Q: What does r2SCAN+rVV10 give for orthorhombic CrSBr(001) on a monoclinic BiVO<sub>4</sub>(110) substrate?
A: The work of separation per unit area is 0.236 J m⁻², the closest atomic contact across the interface is 2.91 Å and the interfacial dipole is 0.0449 eV.

Task: estimate the r2SCAN+rVV10 with HSE06 band edges result for the rhombohedral LiPb(01-12)/cubic KZnF<sub>3</sub>(110) contact (remark: this method failed a lab check: a barrier's change between two metals on one substrate).
Answer: Schottky barrier Φ<sub>n</sub> 0.848 eV and Schottky barrier Φ<sub>p</sub> 5.53 eV